DFT results

Calculations on Fr2RbCuF6 (Fm-3m) with DFT-r2SCAN yield an electrons per atom (filled shells, Rb 4p) of 6.0, a band centre from the valence band top (filled shells, Rb 4p) of -7.71 eV, an electrons per atom (filled shells, Cu 3d) of 8.7, a band centre from the valence band top (filled shells, Cu 3d) of -2.93 eV, an electrons per atom (filled shells, F 2p) of 5.7 and a band centre from the valence band top (filled shells, F 2p) of -1.50 eV.
With DFT-r2SCAN, we obtain for BaSr5Ca6 (C2/m) a nearest neighbours (Ca–Ca) of 4.11 Å, a nearest neighbours (Ba–Sr) of 4.13 Å and a nearest neighbours (Sr–Sr) of 4.13 Å.
With DFT-r2SCAN, we obtain for alpha-Na2PtO3 (C2/c) a cohesive energy with spin-orbit coupling of 3.98 eV/atom.
With DFT-r2SCAN, we obtain for ZrPdSn (Pnma) a field gradient Vzz (Zr) of -3.17 ×10²¹ V/m², a field gradient's asymmetry (Zr) of 0.46, a quadrupole coupling size (Zr) of 13.5 MHz, a highest NQR line (Zr) of 3.89 MHz, a field gradient Vzz (Pd) of -1.74 ×10²¹ V/m² and a field gradient's asymmetry (Pd) of 0.53.
Calculations on CeZn2Al2 (I4/mmm) with DFT-r2SCAN yield an electrons per atom (filled shells, Ce 5d) of 2.6, a band centre from the Fermi level (filled shells, Ce 5d) of -2.04 eV, an electrons per atom (filled shells, Ce 4f) of 1.1, a band centre from the Fermi level (filled shells, Ce 4f) of -0.36 eV, an electrons per atom (filled shells, Zn 3d) of 9.9 and a band centre from the Fermi level (filled shells, Zn 3d) of -7.57 eV.
With DFT-r2SCAN, we obtain for MgPd3Au (C2/c) a states at the Fermi level per eV per atom of its element (Pd 4d) of 0.33 and a states at the Fermi level per eV per atom of its element (Au 5d) of 0.12.
Calculations on TiSiS (P4/nmm) with DFT-r2SCAN yield a unscreened plasma energy of free electrons of 2.30 eV, a least unscreened plasma energy over polarisations of 0.98 eV, a lowest plasmon of 20.74 eV, a sunlight absorbed by an opaque piece of 52 %, a daylight through a 10 nm film of 23 % and a width of hyperbolic range of 0.22 eV.
Calculations on PbIn2UBr8 (P-1) with r2SCAN+U yield a sizes of spin moments (with spin-orbit coupling, U) of 1.84 μB and a net spin moment (with spin-orbit coupling) of 1.90 μB per formula unit.